First-principles data

According to PBEsol, Ga₇P₃As₄ [R3m] has a mean electron mass of 0.07 electron masses.
According to PBEsol, SrInAlS₄ [P4/nbm] (fixed SrGaAlS₄ cell) has a mean electron mass of 0.28 electron masses.
At the SCAN+rVV10 level, Tl₂Ti₂O₇ [C2/m] shows a mean electron mass of 0.74 electron masses.
At the vdW-DF-cx level, CaSe [R-3m] shows a mean electron mass of 0.33 electron masses.
At the HSE06 level, SrO₂ [I4/mmm] shows a mean electron mass of 0.59 electron masses.
According to r2SCAN, monoclinic CdSiO₃ (ε = +2% along [010], all other strain components zero) has a mean electron mass of 0.39 electron masses.
According to HSE06+D3, ZrS₃ [P2₁/m] (ε = -2.25% along [001], all other strain components zero) has a mean electron mass of 0.74 electron masses.
At the rVV10 level, C34H54Se2 [P-1] (remark: doubtful) shows a mean electron mass of 6.12 electron masses.